First-principles data

At the GGA-PBEsol level, In4Co2Fe (I4/mmm) (remark: doubtful) shows a cell volume per atom of 16.6 Å^3/atom. According to PET-MAD-S 1.6 (machine-learned potential), Li2RbF3 (Immm) has an E_f of -3.08 eV/atom. According to SCAN+rVV10, ZrPtSe2Te2 (P3m1) has a cell volume per atom of 25.7 Å^3/atom. At the GGA-PBEsol level, wurtzite magnesium selenide shows a cell volume per atom of 26.2 Å^3/atom. At the PET-OMat-S (machine-learned potential) level, CaAg4As2 (R-3m) shows an elastic tensor component C44 of 16.45 GPa, a ν_VRH of 0.370, a longitudinal acoustic velocity (polycrystalline average) of 3.475 km/s, a S-wave velocity of the polycrystalline material of 1.576 km/s and a θD from the mean sound velocity of 194.2 K. According to r²SCAN, TaAgTe3 (Cmcm) has a density ρ of 8.503 g/cm3, a mean distance to the closest neighbouring atom of 2.811 Å, a unit-cell edge length a of 3.792 Å, a b-axis lattice constant of 15.56 Å, a c lattice constant of 8.891 Å and an average distance from the Te site to the atoms in its nearest-neighbour shell of 3.178 Å. At the MACE-MPA-0 (machine-learned potential) level, InCaO2Br (C2/m) shows a lowest zone-center optical phonon frequency (negative if imaginary) of 52.66 1/cm. At the mBJ level, TlHCl (I4/mmm) shows an effective mass of electrons of 0.73 m0. At the SCAN+rVV10 level, AlGaIn2P4 (Pm) shows a cell volume per atom of 22.7 Å^3/atom. According to GGA-PBEsol, MoTa2HfO6 (R3) (remark: doubtful; without LO-TO splitting) has a highest optical phonon frequency at Γ of 592 1/cm. According to LDA, ZnAt2 (P4_2/nmc) has an elastic tensor component C13 of 12.12 GPa, an elastic tensor component C33 of 20.50 GPa, an elastic tensor component C44 of 8.71 GPa and a ν_VRH of 0.300. According to r²SCAN, GaRb2AgF6 (P-3m1) has an E_f of -2.63 eV/atom. According to LDA, Al6Ga2Fe (P-62m) has a calculated E_gap of 0.00 eV. At the GGA-PBEsol level, InWTiC (P6_3mc) shows an incompressibility of 177 GPa. At the GGA-PBEsol level, Ga3AlC2O2 (Fmm2) shows an isotropic shear modulus μ (Hill approximation) of 85.53 GPa, a VRH Young's modulus of 215.3 GPa, a max. Γ phonon freq. (computed cell) of 765.8 1/cm, an excess enthalpy over a mechanical mixture of P-4m2 Al2CO and P-4m2 Ga2CO of -9.287 meV atom⁻¹, a ν_VRH of 0.259 and a longitudinal acoustic velocity (polycrystalline average) of 7.175 km/s. At the r²SCAN level, IrZr2 (I4/mmm) (remark: without LO-TO splitting) shows a highest optical phonon frequency at Γ of 236 1/cm.